Compound, Case, Functional, Remark, Bader charge of the Fe atom (defect charge -2) [e]
rhombohedral barium metatitanate, Fe(i) defect, r2SCAN, this charge state isn't settled, 0.61